DFT results

Sn3N4 (tin(IV) nitride) [Pnma] by MACE-MPA-0 (machine-learned potential) => wavenumber of the lowest-lying optical phonon at the Brillouin zone centre (negative if imaginary) -64.49 cm⁻¹
HfTi3S8 [C2/m] by MACE-MPA-0 (machine-learned potential) (remark: doubtful: it relaxed to a cell whose proportions differ from the given one's by over 8%) => wavenumber of the lowest-lying optical phonon at the Brillouin zone centre (negative if imaginary) -55.04 cm⁻¹
RaCaScPO6 [F-43m] by DFT (PBEsol) => wavenumber of the lowest-lying optical phonon at the Brillouin zone centre (negative if imaginary) 76.24 cm⁻¹, ⟨ε_∞⟩ 4.671, directionally averaged long-wavelength refractive index 2.161, Δn (n_e − n_o) 0.000
SrGaSiH [P3m1], biaxially strained by +2.4% in the (10-10) plane by SOGGA => wavenumber of the lowest-lying optical phonon at the Brillouin zone centre (negative if imaginary) 125.1 cm⁻¹